Calculations on Ag$_{2}$AlBO$_{4}$ (space group Pc) with r2SCAN yield a heat of formation of -1.86 eV per atom.
Calculations on CaPtOF$_{2}$ (space group Pmmm) with r2SCAN yield a heat of formation of -2.65 eV per atom.
In the lab, IrO2 (P42/mnm) shows a formation enthalpy of -57.4 kcal/mol (298 K). Calculations on IrO$_{2}$ (space group I4$_{1}$/amd) with r2SCAN yield a heat of formation of -0.47 eV per atom.
Calculations on LiVPO4 (space group Pnma) with r²SCAN+U yield a heat of formation of -2.54 eV per atom.
With r²SCAN+rVV10, we obtain for PbPuTe2 (space group R-3m) a heat of formation of -0.92 eV per atom.
With r2SCAN, we obtain for ThMnAl (space group Imma) a heat of formation of -0.30 eV per atom.
With r²SCAN+rVV10, we obtain for RhZn$_{3}$As$_{3}$ (space group Pca2$_{1}$) a heat of formation of -0.17 eV per atom.
With r²SCAN+rVV10, we obtain for Fe(CH$_{6}$N$_{3}$)$_{2}$(SO$_{4}$)$_{2}$F (space group C2/c) a heat of formation of -0.90 eV per atom.
Calculations on Ba$_{2}$Ag$_{4}$O$_{3}$ (space group Cmcm) with r2SCAN yield a heat of formation of -1.26 eV per atom.
With r2SCAN, we obtain for HfGe$_{2}$N$_{4}$ (space group C2/m) a heat of formation of -0.69 eV per atom.
Calculations on CuZrO$_{3}$ (space group Pnma) with r2SCAN yield a heat of formation of -2.40 eV per atom.
Calculations on GaAlO$_{3}$ (space group R3c) with r2SCAN yield a heat of formation of -2.68 eV per atom.